Relaxed structures from a DFT study of these cases:
- interstitial Cl in LiAl (Fd-3m)
- Cl on Li's site in LiAl (Fd-3m)
- the rearranged defect that began as Cl on Al's site in LiAl (Fd-3m)

They can include metastable forms and reference structures, such as a clean host or a free molecule. Learned potentials proposed many of the starting structures, and made any amorphous part.

A periodic cell (Al128ClLi128), relaxed in r2SCAN:
257
Lattice="0 12.6885 12.6885 12.6885 0 12.6885 12.6885 12.6885 0" pbc="T T T"
Li 9.512 9.521 0.013
Li 1.529 1.571 1.554
Li 4.774 4.815 1.554
Li 7.941 7.928 1.598
Li 11.105 11.092 1.598
Cl 3.642 2.702 1.702
Al 6.351 6.326 3.17
Li 6.341 9.51 3.169
Al 9.521 9.512 3.173
Li 9.523 12.692 3.169
Al 12.706 12.682 3.17
Li 3.152 6.348 3.256
Li 12.685 15.881 3.256
Al 2.781 3.563 3.676
Al 7.936 7.913 4.74
Li 11.111 7.922 4.749
Li 7.927 11.106 4.748
Al 11.12 11.097 4.74
Li 7.947 4.736 4.753
Al 4.824 4.754 4.801
Li 4.773 7.922 4.765
Li 14.297 11.086 4.753
Al 14.279 14.209 4.801
Li 11.111 14.26 4.765
Li 4.686 1.659 4.867
Li 1.236 5.109 4.936
Al 3.176 6.337 6.334
Al 9.524 6.323 6.326
Al 6.354 9.501 6.331
Li 9.521 9.512 6.309
Al 12.71 9.508 6.326
Al 9.532 12.678 6.331
Al 12.696 15.857 6.334
Al 6.381 3.17 6.376
Li 9.538 3.172 6.372
Li 6.367 6.34 6.351
Li 15.861 9.495 6.372
Li 6.344 12.689 6.35
Li 12.693 12.665 6.351
Al 15.863 12.652 6.376
Li 19.016 12.705 6.374
Li 15.781 15.941 6.392
Li 11.116 4.744 7.93
Li 4.769 4.763 7.924
Al 7.947 4.755 7.944
Li 1.591 7.923 7.919
Al 4.748 7.912 7.899
Li 7.95 7.906 7.902
Al 11.108 7.924 7.882
Li 14.289 7.917 7.93
Li 4.759 11.079 7.914
Al 7.948 11.085 7.905
Li 11.127 11.082 7.902
Al 14.278 11.086 7.944
Li 7.954 14.273 7.914
Al 11.121 14.285 7.899
Li 14.269 14.264 7.924
Al 17.428 14.293 7.935
Li 11.11 17.442 7.919
Al 14.23 17.492 7.929
Li 7.949 1.582 7.958
Li 17.45 11.084 7.958
Li 6.349 3.169 9.519
Al 9.532 3.174 9.534
Li 3.176 6.343 9.508
Al 6.346 6.347 9.505
Li 9.543 6.341 9.505
Al 12.65 6.383 9.486
Al 3.177 9.474 9.466
Li 6.351 9.46 9.456
Al 9.554 9.479 9.456
Li 12.692 9.49 9.505
Al 15.859 9.501 9.534
Li 19.029 9.51 9.543
Li 3.191 12.669 9.516
Al 6.362 12.671 9.477
Li 9.573 12.681 9.456
Al 12.686 12.687 9.505
Li 15.863 12.683 9.519
Al 19.019 12.703 9.531
Li 22.211 12.692 9.543
Li 6.364 15.842 9.516
Al 9.559 15.855 9.466
Li 12.69 15.857 9.508
Al 15.842 15.879 9.508
Li 9.524 19.029 9.521
Al 12.665 19.056 9.525
Li 12.692 22.197 9.521
Li 8.036 10.996 10.933
Li 14.145 4.888 11.008
Al 4.754 11.008 11.01
Al 8.025 14.279 11.01
Li 11.112 1.594 11.134
Li 7.935 4.762 11.096
Al 11.119 4.765 11.107
Li 4.754 7.926 11.087
Al 7.955 7.922 11.079
Al 14.268 7.914 11.107
Li 17.439 7.921 11.134
Li 11.074 7.959 11.114
Li 1.598 11.042 11.064
Al 11.111 11.078 11.079
Li 14.271 11.098 11.096
Al 17.442 11.097 11.116
Li 20.603 11.118 11.126
Li 4.777 14.256 11.118
Li 11.107 14.278 11.087
Al 14.274 14.274 11.096
Li 17.431 14.29 11.105
Al 20.624 14.279 11.116
Li 7.99 17.435 11.064
Al 11.103 17.44 11.102
Al 17.447 17.447 11.096
Li 14.263 17.458 11.099
Li 11.09 20.631 11.12
Al 14.281 20.618 11.102
Li 6.586 12.447 12.285
Li 15.593 3.44 12.418
Al 6.376 9.509 12.639
Al 3.227 12.535 12.613
Al 9.524 12.656 12.639
Al 6.497 15.805 12.613
Li 9.526 3.183 12.699
Al 12.704 3.215 12.708
Li 6.353 6.347 12.673
Al 9.514 6.347 12.689
Al 15.818 6.328 12.708
Li 12.602 6.431 12.713
Li 3.187 9.516 12.681
Al 12.686 9.518 12.689
Li 15.85 9.506 12.699
Al 19.031 9.508 12.705
Li 9.47 9.563 12.695
Li 12.686 12.679 12.673
Al 15.857 12.687 12.688
Li 19.024 12.697 12.697
Al 22.213 12.69 12.705
Li 9.517 15.846 12.681
Al 12.691 15.854 12.686
Li 15.854 15.867 12.687
Al 19.034 15.864 12.688
Li 6.382 19.045 12.687
Al 9.516 19.024 12.698
Li 12.688 19.033 12.689
Al 15.868 19.03 12.686
Al 12.697 22.205 12.698
Li 12.676 25.339 12.687
Al 5.247 13.786 13.934
Li 4.856 11.07 14.236
Li 7.963 14.177 14.236
Li 11.095 4.773 14.301
Li 7.92 7.938 14.271
Li 14.26 7.938 14.301
Al 17.433 7.912 14.284
Al 11.019 8.013 14.272
Li 11.095 11.112 14.271
Al 14.27 11.104 14.279
Li 17.44 11.101 14.278
Al 20.618 11.103 14.282
Al 7.876 11.156 14.276
Al 11.098 14.254 14.262
Li 14.274 14.266 14.273
Al 17.443 14.278 14.274
Li 20.62 14.282 14.278
Al 23.809 14.288 14.284
Al 7.935 17.424 14.27
Li 11.106 17.432 14.276
Al 14.276 17.446 14.274
Li 17.455 17.447 14.273
Al 20.617 17.451 14.279
Al 11.107 20.615 14.273
Li 14.289 20.616 14.276
Al 17.467 20.623 14.262
Al 14.297 23.786 14.27
Al 14.107 4.926 14.371
Al 9.463 9.57 15.847
Li 3.263 12.607 15.844
Li 6.426 15.769 15.844
Li 9.499 6.372 15.857
Al 12.544 6.488 15.853
Li 12.66 9.534 15.857
Al 15.857 9.515 15.871
Li 9.512 12.677 15.884
Al 12.682 12.686 15.866
Li 15.861 12.686 15.865
Al 19.03 12.692 15.859
Al 9.517 15.833 15.854
Li 12.691 15.844 15.852
Al 15.862 15.859 15.859
Li 19.036 15.86 15.865
Al 22.207 15.864 15.871
Li 9.527 19.015 15.852
Al 12.694 19.027 15.858
Li 15.877 19.03 15.852
Al 19.035 19.039 15.866
Li 12.707 22.195 15.852
Al 15.888 22.204 15.854
Li 19.044 22.209 15.884
Al 6.346 12.687 15.998
Al 17.451 11.099 17.448
Al 14.277 14.271 17.449
Al 20.622 14.27 17.448
Al 11.11 17.426 17.44
Li 14.28 17.441 17.441
Al 17.45 17.444 17.449
Al 14.295 20.612 17.44
Li 11.015 8.017 17.463
Al 14.236 7.958 17.467
Li 7.927 11.106 17.499
Al 11.087 11.104 17.458
Li 14.265 11.097 17.452
Al 7.963 14.268 17.502
Li 11.103 14.272 17.46
Li 17.445 14.276 17.451
Li 20.624 17.456 17.452
Al 23.764 17.486 17.467
Li 17.449 20.618 17.46
Al 20.617 20.634 17.458
Al 17.453 23.758 17.502
Li 15.86 9.518 19.031
Li 12.687 12.687 19.039
Al 15.862 12.683 19.033
Al 12.699 15.853 19.041
Li 15.856 15.865 19.038
Al 19.038 15.859 19.033
Li 22.203 15.862 19.031
Li 12.7 19.021 19.016
Al 15.868 19.022 19.041
Li 19.034 19.034 19.039
Al 12.667 9.532 19.059
Al 9.531 12.687 19.065
Al 22.189 19.054 19.059
Li 25.232 19.178 19.127
Al 19.034 22.191 19.065
Li 22.174 22.236 19.074
Al 14.272 11.105 20.627
Al 11.117 14.27 20.641
Li 14.288 14.263 20.629
Al 17.443 14.278 20.619
Li 17.458 17.434 20.629
Al 20.616 17.449 20.627
Al 14.269 17.452 20.633
Al 17.451 20.604 20.641
Al 20.602 23.808 20.646
Li 11.106 11.115 20.657
Li 20.606 20.615 20.657
Al 23.742 20.668 20.664
Al 12.7 12.692 22.236
Li 12.705 15.832 22.221
Al 15.854 15.868 22.229
Li 15.889 19.016 22.221
Al 19.029 19.021 22.236
Al 22.182 22.228 22.234
Al 14.299 14.227 23.822
Al 17.494 17.422 23.822
Al 20.624 20.618 23.804
Al 23.792 23.786 23.804

A periodic cell (Al128ClLi128), relaxed in r2SCAN:
257
Lattice="0 12.6885 12.6885 12.6885 0 12.6885 12.6885 12.6885 0" pbc="T T T"
Li 6.344 6.331 0.014
Li 9.521 9.5 0.022
Li 1.856 1.854 1.319
Li 4.742 4.742 1.614
Li 7.902 7.909 1.586
Li 11.119 11.02 1.677
Cl 12.572 13.806 2.058
Al 3.141 3.147 3.22
Li 6.334 3.159 3.183
Al 6.322 6.33 3.176
Li 9.503 6.344 3.175
Al 9.46 9.483 3.178
Li 15.845 12.669 3.19
Li 12.727 9.484 3.27
Al 13.029 12.199 3.661
Li 7.9 11.119 4.742
Li 4.759 1.567 4.777
Al 4.727 4.747 4.754
Li 1.588 4.77 4.796
Li 7.924 4.76 4.759
Li 4.731 7.924 4.754
Al 7.898 7.916 4.759
Li 11.079 7.935 4.769
Al 10.965 11.101 4.759
Li 11.118 14.183 4.839
Al 14.35 14.219 4.911
Li 14.679 10.861 5
Al 6.336 3.175 6.342
Li 9.511 3.182 6.35
Al 3.159 6.343 6.349
Li 6.306 6.341 6.332
Al 9.505 6.359 6.342
Al 6.317 9.533 6.328
Li 9.463 9.52 6.341
Al 12.687 9.571 6.29
Al 12.693 15.838 6.348
Li 12.727 12.591 6.376
Al 9.46 12.682 6.377
Al 15.953 12.693 6.439
Li 19.049 12.687 6.368
Li 9.521 15.838 6.361
Li 15.899 15.849 6.404
Li 12.676 19.031 6.355
Li 7.932 1.587 7.929
Li 4.753 4.755 7.938
Al 7.904 4.78 7.915
Li 11.106 4.786 7.913
Li 1.573 7.935 7.925
Al 4.729 7.953 7.908
Li 7.889 7.961 7.899
Al 11.116 7.984 7.876
Li 14.269 7.977 7.884
Li 4.731 11.106 7.936
Al 7.897 11.101 7.945
Li 11.079 11.091 7.926
Al 14.324 11.07 7.938
Al 11.109 14.247 7.931
Li 14.283 14.26 7.931
Li 11.111 17.428 7.94
Al 14.265 17.438 7.93
Li 17.507 11.095 7.987
Li 7.902 14.274 7.952
Al 17.498 14.27 7.973
Li 9.5 6.431 9.429
Al 12.691 6.428 9.433
Li 6.356 3.168 9.524
Al 9.496 3.211 9.489
Li 12.662 3.187 9.509
Li 3.155 6.356 9.504
Al 6.299 6.394 9.467
Li 15.849 6.373 9.488
Al 3.159 9.512 9.518
Li 6.306 9.529 9.52
Al 9.505 9.518 9.501
Li 12.692 9.526 9.509
Al 15.884 9.492 9.524
Al 6.322 12.684 9.531
Li 9.503 12.686 9.517
Al 12.701 12.668 9.512
Li 15.876 12.692 9.521
Al 19.065 12.699 9.535
Li 22.198 12.674 9.525
Li 6.344 15.847 9.53
Al 9.523 15.84 9.523
Li 12.687 15.846 9.519
Al 15.861 15.854 9.517
Li 9.525 19.024 9.525
Al 12.69 19.028 9.52
Li 12.676 22.194 9.518
Li 14.25 4.845 11.015
Li 7.836 4.904 10.957
Al 11.11 4.903 10.958
Li 11.019 1.606 11.099
Li 4.753 7.922 11.106
Al 7.904 7.946 11.081
Li 11.106 7.948 11.074
Al 14.274 7.932 11.099
Li 17.457 7.904 11.106
Li 1.587 11.065 11.091
Al 4.727 11.106 11.114
Li 7.924 11.101 11.101
Al 11.097 11.1 11.096
Li 14.29 11.093 11.1
Al 17.458 11.101 11.1
Li 20.612 11.079 11.107
Li 4.742 14.246 11.119
Al 7.922 14.267 11.113
Li 11.111 14.258 11.105
Al 14.277 14.268 11.105
Li 17.455 14.271 11.104
Al 20.63 14.271 11.11
Li 7.947 17.435 11.114
Al 11.105 17.441 11.108
Li 14.274 17.447 11.102
Al 17.438 17.47 11.079
Li 11.111 20.608 11.12
Al 14.265 20.619 11.111
Li 9.339 3.523 12.338
Al 12.592 3.34 12.521
Al 9.496 6.372 12.649
Al 19.034 15.906 12.643
Li 6.355 6.337 12.693
Al 15.856 6.327 12.682
Li 12.662 6.352 12.674
Al 6.336 9.519 12.686
Li 9.511 9.511 12.679
Al 12.684 9.518 12.684
Li 15.867 9.512 12.685
Al 19.019 9.5 12.691
Al 3.14 12.641 12.713
Al 22.163 12.622 12.693
Li 6.334 12.678 12.701
Al 9.514 12.685 12.691
Li 12.69 12.68 12.688
Al 15.867 12.688 12.688
Li 19.039 12.678 12.683
Al 6.33 15.866 12.683
Li 9.522 15.855 12.694
Al 12.689 15.859 12.69
Li 15.864 15.872 12.677
Al 9.523 19.025 12.709
Li 12.687 19.03 12.703
Al 15.861 19.032 12.695
Li 15.898 22.145 12.7
Al 12.693 22.2 12.711
Al 23.287 14.665 13.883
Al 14.255 4.742 14.232
Li 20.57 14.355 14.194
Li 11.019 4.762 14.254
Li 7.932 7.932 14.273
Al 11.092 7.929 14.271
Li 14.264 7.92 14.264
Al 17.429 7.914 14.273
Li 4.759 11.083 14.293
Al 7.93 11.097 14.276
Li 11.098 11.099 14.275
Al 14.275 11.101 14.271
Li 17.444 11.097 14.277
Al 20.587 11.066 14.277
Al 4.734 14.281 14.268
Li 7.925 14.279 14.27
Al 11.104 14.273 14.276
Li 14.276 14.281 14.268
Al 17.455 14.293 14.256
Al 7.922 17.436 14.282
Li 11.111 17.444 14.291
Al 14.277 17.444 14.281
Li 17.455 17.445 14.278
Al 20.629 17.44 14.278
Al 11.109 20.618 14.302
Li 14.282 20.618 14.289
Al 17.497 20.576 14.28
Al 14.349 23.638 14.329
Al 12.679 6.326 15.847
Li 15.858 12.704 15.845
Al 19.028 12.707 15.842
Li 22.095 12.761 15.788
Al 19.064 19.014 15.85
Li 12.721 3.23 15.877
Li 15.83 6.335 15.853
Al 9.515 9.513 15.865
Li 12.685 9.515 15.854
Al 15.847 9.511 15.856
Li 19.005 9.497 15.864
Al 6.344 12.692 15.857
Li 9.512 12.69 15.859
Al 12.689 12.692 15.857
Al 9.514 15.858 15.864
Li 12.69 15.861 15.869
Al 15.867 15.861 15.861
Li 19.039 15.866 15.871
Al 22.162 15.856 15.926
Al 12.701 19.037 15.881
Li 15.876 19.028 15.857
Li 22.198 19.024 15.875
Al 15.953 22.11 15.856
Li 19.049 22.182 15.862
Li 11.106 7.924 17.443
Al 14.258 7.922 17.445
Li 7.924 11.103 17.446
Al 11.104 11.106 17.444
Li 14.266 11.111 17.438
Al 17.432 11.116 17.433
Li 11.098 14.274 17.45
Al 14.275 14.278 17.448
Al 17.458 17.449 17.448
Al 11.097 17.453 17.449
Al 7.93 14.273 17.452
Li 17.444 14.272 17.452
Al 20.587 14.272 17.483
Li 14.29 17.449 17.456
Li 20.612 17.442 17.47
Al 23.793 17.429 17.453
Al 14.324 20.612 17.479
Li 17.507 20.563 17.454
Al 20.632 20.603 17.457
Al 17.486 23.774 17.464
Li 9.527 9.519 19.03
Al 12.681 9.517 19.032
Li 15.837 9.532 19.017
Al 9.515 12.684 19.036
Li 12.685 12.696 19.034
Al 15.847 12.693 19.038
Al 12.684 15.865 19.031
Li 15.867 15.864 19.037
Al 19.019 15.858 19.049
Li 12.692 19.04 19.023
Al 22.222 19.015 19.038
Li 19.005 12.685 19.052
Al 15.885 19.025 19.057
Li 19.06 19.008 19.053
Li 16.031 22.099 19.139
Al 19.058 22.187 19.05
Li 11.106 11.106 20.625
Al 14.258 11.104 20.627
Al 11.092 14.279 20.62
Li 14.264 14.286 20.629
Al 17.429 14.276 20.635
Al 14.274 17.45 20.617
Li 17.457 17.443 20.645
Al 20.636 17.425 20.627
Li 20.654 20.614 20.624
Al 23.79 20.614 20.623
Al 20.632 23.781 20.634
Al 17.507 20.581 20.657
Al 12.679 12.702 22.223
Li 15.829 12.696 22.214
Al 15.856 15.867 22.222
Al 19.081 19.027 22.211
Li 19.061 22.185 22.229
Al 22.223 22.199 22.222
Al 14.255 14.317 23.807
Al 17.477 17.485 23.753
Al 20.637 20.611 23.812
Al 23.793 23.784 23.809
Li 15.954 15.99 25.247
Li 12.72 12.674 25.321

A periodic cell (Al128ClLi127), relaxed in r2SCAN:
256
Lattice="0 12.6885 12.6885 12.6885 0 12.6885 12.6885 12.6885 0" pbc="T T T"
Li 0.193 0.193 0.193
Li 2.979 2.979 0.193
Cl 1.586 1.586 1.586
Li 4.718 4.718 1.552
Li 7.93 7.93 1.589
Li 11.143 11.143 1.552
Li 2.979 0.193 2.979
Li 0.193 2.979 2.979
Al 3.208 3.208 3.208
Li 6.356 3.198 3.198
Al 6.341 6.341 3.169
Li 9.515 6.345 3.172
Li 3.198 6.356 3.198
Li 6.345 9.515 3.172
Al 9.52 9.52 3.169
Li 12.663 9.505 3.198
Li 9.505 12.663 3.198
Al 12.652 12.652 3.208
Li 4.718 1.552 4.718
Li 1.552 4.718 4.718
Al 7.93 7.93 4.746
Li 14.308 11.143 4.718
Li 11.143 14.308 4.718
Al 4.775 4.775 4.775
Li 7.928 4.768 4.768
Li 4.768 7.928 4.768
Li 11.092 7.932 4.768
Li 7.932 11.092 4.768
Al 11.086 11.086 4.775
Al 14.275 14.275 4.881
Al 6.341 3.169 6.341
Li 9.515 3.172 6.345
Al 3.169 6.341 6.341
Al 9.514 6.347 6.347
Li 12.689 6.345 6.345
Li 3.172 9.515 6.345
Al 6.347 9.514 6.347
Al 12.692 9.52 6.341
Li 6.345 12.689 6.345
Al 9.52 12.692 6.341
Li 3.198 3.198 6.356
Li 6.35 6.35 6.35
Li 9.51 9.51 6.35
Li 12.663 12.663 6.356
Al 15.864 12.685 6.382
Al 12.685 15.864 6.382
Li 7.93 1.589 7.93
Al 7.93 4.746 7.93
Li 4.768 4.768 7.928
Li 11.092 4.768 7.932
Li 1.589 7.93 7.93
Al 4.746 7.93 7.93
Li 7.93 7.93 7.93
Al 11.115 7.93 7.93
Li 14.271 7.93 7.93
Li 4.768 11.092 7.932
Al 7.93 11.115 7.93
Li 11.092 11.092 7.928
Al 14.276 11.095 7.937
Li 17.448 11.101 7.939
Li 7.93 14.271 7.93
Al 11.095 14.276 7.937
Li 14.275 14.275 7.917
Al 17.454 14.273 7.937
Li 11.101 17.448 7.939
Al 14.273 17.454 7.937
Li 6.345 3.172 9.515
Al 9.52 3.169 9.52
Li 12.663 3.198 9.505
Li 3.172 6.345 9.515
Al 6.347 6.347 9.514
Al 12.692 6.341 9.52
Li 9.51 6.35 9.51
Al 3.169 9.52 9.52
Li 6.35 9.51 9.51
Al 9.514 9.514 9.514
Li 12.689 9.515 9.515
Al 15.856 9.515 9.515
Li 3.198 12.663 9.505
Al 6.341 12.692 9.52
Li 9.515 12.689 9.515
Al 12.687 12.687 9.515
Li 15.861 12.689 9.511
Al 19.034 12.693 9.515
Al 9.515 15.856 9.515
Li 12.689 15.861 9.511
Al 15.862 15.862 9.515
Al 12.693 19.034 9.515
Li 11.143 1.552 11.143
Li 14.308 4.718 11.143
Li 7.932 4.768 11.092
Al 11.086 4.775 11.086
Li 4.768 7.932 11.092
Al 7.93 7.93 11.115
Li 11.092 7.928 11.092
Al 14.276 7.937 11.095
Li 17.448 7.939 11.101
Li 1.552 11.143 11.143
Al 4.775 11.086 11.086
Li 7.928 11.092 11.092
Al 11.101 11.101 11.101
Li 14.275 11.1 11.1
Al 17.447 11.102 11.102
Li 20.61 11.101 11.101
Li 4.718 14.308 11.143
Al 7.937 14.276 11.095
Li 11.1 14.275 11.1
Al 14.275 14.275 11.102
Li 17.449 14.274 11.1
Al 20.612 14.273 11.095
Li 7.939 17.448 11.101
Al 11.102 17.447 11.102
Li 14.274 17.449 11.1
Al 17.448 17.448 11.101
Li 11.101 20.61 11.101
Al 14.273 20.612 11.095
Li 9.505 3.198 12.663
Al 12.652 3.208 12.652
Li 6.345 6.345 12.689
Al 9.52 6.341 12.692
Li 12.663 6.356 12.663
Al 15.864 6.382 12.685
Li 3.198 9.505 12.663
Al 6.341 9.52 12.692
Li 9.515 9.515 12.689
Al 12.687 9.515 12.687
Li 15.861 9.511 12.689
Al 19.034 9.515 12.693
Al 3.208 12.652 12.652
Li 6.356 12.663 12.663
Al 9.515 12.687 12.687
Li 12.687 12.687 12.687
Al 15.861 12.688 12.688
Li 19.038 12.689 12.689
Al 22.167 12.685 12.685
Al 6.382 15.864 12.685
Li 9.511 15.861 12.689
Al 12.688 15.861 12.688
Li 15.862 15.862 12.687
Al 19.034 15.862 12.687
Al 9.515 19.034 12.693
Li 12.689 19.038 12.689
Al 15.862 19.034 12.687
Al 12.685 22.167 12.685
Li 11.143 4.718 14.308
Al 14.275 4.881 14.275
Li 7.93 7.93 14.271
Al 11.095 7.937 14.276
Li 14.275 7.917 14.275
Al 17.454 7.937 14.273
Li 4.718 11.143 14.308
Al 7.937 11.095 14.276
Li 11.1 11.1 14.275
Al 14.275 11.102 14.275
Li 17.449 11.1 14.274
Al 20.612 11.095 14.273
Al 4.881 14.275 14.275
Li 7.917 14.275 14.275
Al 11.102 14.275 14.275
Li 14.275 14.275 14.275
Al 17.447 14.275 14.275
Li 20.632 14.275 14.275
Al 23.668 14.275 14.275
Li 11.1 17.449 14.274
Al 14.275 17.447 14.275
Li 17.449 17.449 14.275
Al 7.937 17.454 14.273
Al 20.612 17.454 14.276
Al 11.095 20.612 14.273
Li 14.275 20.632 14.275
Al 17.454 20.612 14.276
Al 14.275 23.668 14.275
Al 12.685 6.382 15.864
Al 9.515 9.515 15.856
Li 12.689 9.511 15.861
Al 15.862 9.515 15.862
Al 6.382 12.685 15.864
Li 9.511 12.689 15.861
Al 12.688 12.688 15.861
Li 15.862 12.687 15.862
Al 19.034 12.687 15.862
Al 9.515 15.862 15.862
Li 12.687 15.862 15.862
Al 15.861 15.861 15.861
Li 19.038 15.861 15.861
Al 22.167 15.864 15.864
Al 12.687 19.034 15.862
Li 15.861 19.038 15.861
Al 19.034 19.034 15.856
Li 22.218 19.02 15.865
Al 15.864 22.167 15.864
Li 19.02 22.218 15.865
Li 11.101 7.939 17.448
Li 7.939 11.101 17.448
Al 11.102 11.102 17.447
Li 14.274 11.1 17.449
Al 17.448 11.101 17.448
Li 11.1 14.274 17.449
Al 14.275 14.275 17.447
Li 17.449 14.275 17.449
Al 11.101 17.448 17.448
Li 14.275 17.449 17.449
Al 17.447 17.447 17.447
Li 20.61 17.448 17.448
Al 23.826 17.412 17.412
Li 17.448 20.61 17.448
Al 20.619 20.619 17.445
Al 17.412 23.826 17.412
Al 14.273 7.937 17.454
Al 7.937 14.273 17.454
Al 20.612 14.276 17.454
Al 14.276 20.612 17.454
Al 12.693 9.515 19.034
Al 9.515 12.693 19.034
Li 12.689 12.689 19.038
Al 15.862 12.687 19.034
Al 12.687 15.862 19.034
Li 15.861 15.861 19.038
Al 19.034 15.856 19.034
Li 22.218 15.865 19.02
Al 15.856 19.034 19.034
Li 19.035 19.035 19.035
Al 22.216 19.022 19.022
Li 25.373 19.02 19.02
Li 15.865 22.218 19.02
Al 19.022 22.216 19.022
Li 22.203 22.203 19.035
Li 19.02 25.373 19.02
Li 11.101 11.101 20.61
Al 14.273 11.095 20.612
Al 11.095 14.273 20.612
Li 14.275 14.275 20.632
Al 17.454 14.276 20.612
Li 17.448 17.448 20.61
Al 20.619 17.445 20.619
Al 14.276 17.454 20.612
Al 17.445 20.619 20.619
Li 20.619 20.619 20.619
Al 23.793 20.619 20.619
Al 20.619 23.793 20.619
Al 12.685 12.685 22.167
Al 15.864 15.864 22.167
Li 19.02 15.865 22.218
Li 15.865 19.02 22.218
Al 19.022 19.022 22.216
Li 22.203 19.035 22.203
Li 19.035 22.203 22.203
Al 22.216 22.216 22.216
Li 25.373 22.218 22.218
Li 22.218 25.373 22.218
Al 14.275 14.275 23.668
Al 17.412 17.412 23.826
Al 20.619 20.619 23.793
Al 23.826 23.826 23.826
Li 19.02 19.02 25.373
Li 22.218 22.218 25.373
